Computed values

Compound & Space group & Case & Theory & Remark & Result \\
\hline
CrTiHfN3 & P3m1 & neutral vacancy on the Cr sublattice (VCr), supercell size: 24 atoms & M06-SX & not the ground state; doubtful & net spin moment of the cell 6 μB; largest spin moment on one atom 2.757 μB \\
MgB2F8 & C2/m & neutral vacancy on the B sublattice (VB), supercell size: 33 atoms & optB88-vdW & - & net spin moment of the cell 1 μB; largest spin moment on one atom 0.502 μB \\
NbMnCoGa & F-43m & neutral vacancy on the Ga sublattice (VGa), supercell size: 32 atoms & PBEsol & doubtful & net spin moment of the cell 1.03 μB; largest spin moment on one atom 0.172 μB \\
Rb3K2CuSb2 & R-3m & Ca dopant on a Rb site (CaRb) (next to 3 Cu, 4 K, 4 Rb and 3 Sb), on 1 of 12 sublattice sites & LDA & doubtful & net spin moment of the cell 0.499 μB; largest spin moment on one atom 0.028 μB \\
Sr2MnZnO2S2 & Cm & Ga dopant on a Zn site (GaZn), on 1 of 4 sublattice sites & r2SCAN+rVV10 & doubtful & net spin moment of the cell 0.125 μB; largest spin moment on one atom 3.888 μB \\
Zn4P6N12O & I-43m & Sb dopant on a Zn site (SbZn), on 1 of 8 sublattice sites & LDA & - & net spin moment of the cell 0.998 μB; largest spin moment on one atom 0.268 μB \\
elemental iodine (I) & P2/c & neutral I self-interstitial (I_{i}), supercell size: 32 atoms & HISS & doubtful & net spin moment of the cell 1 μB \\
Y3Sc2InN6 & P-3m1 & neutral N self-interstitial (N_{i}), supercell size: 36 atoms & PBEsol & - & net spin moment of the cell 1 μB; largest spin moment on one atom 0.136 μB \\
Ag2Cu4Al & R3m & Ni dopant on a Cu site (NiCu) (site 3 of 4), 25% Ni substitution & PBEsol & doubtful & net spin moment of the cell 0.185 μB; largest spin moment on one atom 0.188 μB \\
ZnBi2MnO6 & R3 & neutral H interstitial (H_{i}), supercell size: 30 atoms & r²SCAN & - & net spin moment of the cell 10 μB; largest spin moment on one atom 3.356 μB \\
ZrSn4S10 & - & Cl dopant on a S site (ClS) (site 2 of 5) in a sheet, on 1 of 20 sublattice sites & HSE06 & doubtful & net spin moment of the cell 0.000 μB; largest spin moment on one atom 0.000 μB \\
c-trizirconium tetranitride & I-43d & Ni dopant on a Zr site (NiZr), on 1 of 12 sublattice sites & r²SCAN & doubtful & net spin moment of the cell 1.132 μB; largest spin moment on one atom 1.005 μB \\
Na2BeGeSe4 & I-4 & neutral antisite Se on the Na sublattice (SeNa) (site 2 of 2), supercell size: 32 atoms & PBEsol & doubtful: the moment doesn't fit the electron count, so bands are partly filled on this k-mesh & net spin moment of the cell 0.778 μB; largest spin moment on one atom 0.241 μB \\
zinc-blende AlP & F-43m & Ni substituting for Al, 1 in 27 & r²SCAN & - & net spin moment of the cell 3 μB; largest spin moment on one atom 1.334 μB \\
CsCrTe2 & R3m & neutral Cr vacancy, 28-atom cell & LDA & doubtful: the moment doesn't fit the electron count, so bands are partly filled on this k-mesh & net spin moment of the cell 15.4 μB; largest spin moment on one atom 3.255 μB \\
Cs4Au2AsSb & Amm2 & Si dopant on a Sb site (SiSb), on 1 of 4 sublattice sites & r²SCAN & - & net spin moment of the cell 1 μB; largest spin moment on one atom 0.217 μB \\
BaB2HfO6 & R-3 & Sc substituting for Hf, 1 in 4 & vdW-DF2 & doubtful: the moment doesn't fit the electron count, so bands are partly filled on this k-mesh & net spin moment of the cell 0.848 μB; largest spin moment on one atom 0.068 μB \\
Hf3ZrS2Se6 & P3m1 & Br dopant on a S site (BrS) (site 1 of 2), on 1 of 8 sublattice sites & rVV10 & doubtful & net spin moment of the cell 0.454 μB; largest spin moment on one atom 0.074 μB \\
Sr2CoTeO6 & P21/c & Sb dopant on a Co site (SbCo), on 1 of 4 sublattice sites & r²SCAN & - & net spin moment of the cell 8 μB; largest spin moment on one atom 2.494 μB \\
rock salt baria & Fm-3m & Ce dopant on a Ba site (CeBa), 6.25% Ce substitution & r²SCAN & doubtful: the moment doesn't fit the electron count, so bands are partly filled on this k-mesh & net spin moment of the cell 1.107 μB; largest spin moment on one atom 0.689 μB \\
mullite-type Bi2Al4O9 & - & As dopant on an O site (AsO) (site 3 of 4), on 1 of 18 sublattice sites & LAK & - & net spin moment of the cell 1 μB; largest spin moment on one atom 0.383 μB \\
Nb2Mo2O11 & R-3m & V substituting for Mo, 1 in 4 & r2SCAN+D3(BJ) & - & net spin moment of the cell 1 μB; largest spin moment on one atom 0.166 μB \\
YAgSSe & R-3m & P substituting for S, 1 in 8 & WC & doubtful: the moment doesn't fit the electron count, so bands are partly filled on this k-mesh & net spin moment of the cell 0.778 μB; largest spin moment on one atom 0.136 μB \\
β-gallium monoselenide & P63/mmc & Na dopant on a Se site (NaSe), on 1 of 16 sublattice sites & r2SCAN+rVV10 & doubtful: the moment doesn't fit the electron count, so bands are partly filled on this k-mesh & net spin moment of the cell 0.778 μB; largest spin moment on one atom 0.076 μB \\